C3H3O3N3 (space group C2/c) was studied in r²SCAN+rVV10, where its average Bader charge of C equals 2.04 e, its average Bader charge of H equals 0.55 e, its average Bader charge of O equals -1.25 e and its average Bader charge of N equals -1.34 e.
Na3Al(BO3)2 (space group P-3m1) was studied in DFT-r2SCAN, where its cell volume per atom equals 10.6 Å^3/atom.
Within DFT-r2SCAN, In₄Ba (space group C2/m, monoclinic) is found to have a wavelength of the reflectance dip of 620 nm and a R_min at the reflectivity dip of 60 %.
Mg2Ni5GeB2 (space group P4/mbm) was studied in DFT-r2SCAN, where its 2p orbital population per B atom (occupied states) equals 2.9 and its boron 2p band centre (filled states only, Fermi level at zero) equals -4.65 eV.